Simulation summary

Crystal, Symmetry, System, Method, Remark, Result
Al2GaCo3, P4/mmm, "Pb on the Ga site (Pb_Ga), 1 in every 4 substituted", PBEsol, -, energy of substitution 3.09 eV
Ti3Zr2Ge4, P21/c, "(010) surface, slab thickness = 6.9 Å", HSE06, doubtful: it includes the strain energy of another functional's geometry, E_surf 2.23 J/m^2